crystal, system, functional, remark, result
bare W(110), "reaction WCl5 → WCl4* + Cl* at a full inhibitor layer of bis(dimethylamino)dimethylsilane (bound by SiMe2(NMe2)2 → SiC4H12N* + C2H6N*; 1.3 per nm²), 1.48 nm² cell, gas at 10 Pa", transition-state theory on rev-vdW-DF2//r²SCAN+rVV10, "not checked against measurements; from a constrained structure, not a true saddle; the adsorbed precursor is ionized, so this holds only at about one per cell; the rate leaves out the wait in a deeper state, so may be far too fast; the top may be a constrained point on the way into the layer; with estimated vibrations", Arrhenius activation energy of the reaction from the adsorbed state (400 °C) 0.39 eV; log10 of the rate constant of the reaction from the adsorbed state in s⁻¹ (400 °C) 10.1
OH-terminated amorphous SiO₂ (4.1 OH nm⁻²), "reaction O-H* + Hf(MeCp)2Me(OMe) → O-Hf(MeCp)2Me* + MeOH (Hf(MeCp)2Me(OMe) = methoxo(methyl)bis(methylcyclopentadienyl)hafnium) at a full inhibitor layer of trimethoxy(propyl)silane (bound by Si(nPr)(OMe)3 + H* → SiC5H13O2* + CH4O; 2.8 per nm²), less one molecule per cell,, supercell area 1.45 nm², p_gas = 10 Pa", transition-state theory on r²SCAN+rVV10, not checked against measurements; one patch of a glass that a learned potential made; the slab has a lower form; with estimated vibrations, Arrhenius activation energy of the reaction from the adsorbed state (250 °C) 0.78 eV; log10 of the prefactor of the reaction from the adsorbed state in s⁻¹ (250 °C) 10.1; log10 of the rate constant of the reaction from the adsorbed state in s⁻¹ (250 °C) 2.6; log10 of the reaction probability per collision (250 °C) -8.8